DFT results

Formula; System; Method; Remark; Result
added hydrogen atom in amorphous Ru80P20; not ZPE-corrected, lowest-energy site of one cell, surrounding Ru atoms at 1.74, 1.83 and 2.11 Å; r²SCAN; "this method missed its lab check on diffusion barriers; a learned potential made the glass"; energy of solution per solute atom at the most favorable site with respect to gas-phase H2 -0.09 eV
added boron atom in amorphous Ti35Si22N43; in one cell, at the most stable site, with nearby atoms N 1.48, Si 2.05, Si 2.14, Ti 2.26, Ti 2.33, Ti 2.52, Ti 2.88 Å away, without zero-point energy; RPBE on rescaled r2SCAN geometries; "not checked against measurements; a learned potential made the glass"; solution energy per atom at the lowest-energy site, referenced to α-rhombohedral B 0.13 eV
added hydrogen atom in amorphous Ru37Ta37N26; in one cell, at the most stable site, with nearby atoms Ru 1.68, Ta 2.01, Ta 2.10 Å away, without zero-point energy; PBEsol on rescaled r2SCAN geometries; "not checked against measurements; a learned potential made the glass"; energy of solution per solute atom at the most favorable site with respect to gas-phase H2 -0.50 eV
added fluorine atom in amorphous TaC; not ZPE-corrected, lowest-energy site of one cell, surrounding Ta atoms at 2.20, 2.20 and 2.21 Å; r²SCAN; "not checked against measurements; a site's energy may be too low, if the glass itself settled; a most stable site has a host atom moved to another place, and a lower one may have been missed; a learned potential made the glass"; energy of solution per solute atom at the most favorable site with respect to gas-phase F2 -3.91 eV
an extra Cl atom in amorphous W4N; in one cell, at the most stable site, with nearby atoms W 2.38, W 2.38, W 2.55, W 2.57, N 2.64, N 2.68, N 2.69, N 2.70 Å away, without zero-point energy; PBEsol on rescaled r2SCAN geometries; "not checked against measurements; a learned potential made the glass"; energy of solution per solute atom at the most favorable site with respect to gas-phase Cl2 0.01 eV
added sulfur atom in amorphous Ru50Ta50; averaged over supercells, no ZPE correction; RPBE on rescaled r2SCAN geometries; "not checked against measurements; a learned potential made the glass"; energy of solution per solute atom at the most favorable site with respect to gas-phase triplet S2 -1.50 eV
added hydrogen atom in amorphous Ti42C17N41; averaged over supercells, no ZPE correction; PBEsol on rescaled r2SCAN geometries; "not checked against measurements; a learned potential made the glass"; energy of solution per solute atom at the most favorable site with respect to gas-phase H2 -0.68 eV
added argon atom in amorphous W2N; in one cell, at the most stable site, with nearby atoms W 2.63, N 2.65, N 2.70, N 2.70, N 2.77, N 2.80, N 2.85, W 3.04, W 3.09, W 3.26, W 3.30, W 3.32, W 3.33 Å away, without zero-point energy; PBEsol on rescaled r2SCAN geometries; "not checked against measurements; a site's energy may be too low, if the glass itself settled; a most stable site has a host atom moved to another place, and a lower one may have been missed; a learned potential made the glass"; lowest solution energy per atom vs. Ar gas 3.39 eV